{"compound": "Ag2Au3Zn8", "space_group": "#12", "method": "r2SCAN meta-GGA", "intensity reflection coefficient at 450 nm [%]": 70, "intensity reflection coefficient at 550 nm [%]": 71, "intensity reflection coefficient at 633 nm [%]": 78, "intensity reflection coefficient at 650 nm [%]": 79}